First-principles data

r²SCAN gives Ca₂IrO₄ in Cmmm a NN Ir–O separation of 2.04 Å and a NN Ca–O separation of 2.32 Å.

r²SCAN+rVV10 predicts that PtSeS in R3̄m has a NN Pt–S separation of 2.41 Å and a NN Pt–Se separation of 2.49 Å.

r²SCAN+rVV10 gives GaSnIBr₄ in C2/m a NN Ga–Br separation of 2.29 Å and a NN Sn–I separation of 2.92 Å.

r²SCAN gives Ti₂In₂N in R3̄m a NN Ti–N separation of 2.11 Å and a nearest-neighbour spacing d(In–In) of 2.81 Å.

r²SCAN+rVV10 predicts that Ba₃Sb in P2₁/m has a NN Ba–Sb separation of 3.46 Å.

r²SCAN+rVV10 predicts that NaAg₂CeCl₈ in P2/m has a NN Ag–Cl separation of 2.51 Å, a NN Ce–Cl separation of 2.60 Å and a NN Na–Cl separation of 2.71 Å.

r²SCAN predicts that Cu₆Zn₃Sn₃Se₄S₈ in Cm has a NN Cu–S separation of 2.28 Å, a NN Zn–S separation of 2.35 Å, a NN Cu–Se separation of 2.42 Å and a NN Sn–S separation of 2.45 Å.

r²SCAN+rVV10 gives NaAgCl₄ in P2₁/c a NN Ag–Cl separation of 2.32 Å and a NN Na–Cl separation of 2.76 Å.

r²SCAN predicts that SrV₄O₈ in C2/m has a NN V–O separation of 1.80 Å and a NN Sr–O separation of 2.53 Å.

r²SCAN+rVV10 predicts that Ba₄In₂Te₂S₅ in P4/mbm has a NN In–S separation of 2.45 Å, a NN In–Te separation of 2.82 Å and a NN Ba–S separation of 3.08 Å.

r²SCAN+rVV10 predicts that Pm₂GeCl₂ in R3̄m has a NN Pm–Cl separation of 2.88 Å and a NN Pm–Ge separation of 2.94 Å.

r²SCAN+rVV10 gives SbAs in R3m a NN Sb–As separation of 2.72 Å.